tetragonal Ta$_{5}$W$_{4}$ [I4/mmm] / LDA / density of states within about 0.2 eV of the Fermi level 0.806 states/eV per atom
cubic Sc$_{2}$RuPt [Fm-3m] / HLE17 / density of states within about 0.2 eV of the Fermi level 0.444 states/eV per atom / mean Fermi velocity 4.721 10⁵ m/s
cubic YMgAl$_{4}$ [F-43m] / OFR2 / density of states within about 0.2 eV of the Fermi level 0.675 states/eV per atom
trigonal Ti$_{3}$Mo$_{2}$Cu [P-3m1] / BLYP / density of states within about 0.2 eV of the Fermi level 0.993 states/eV per atom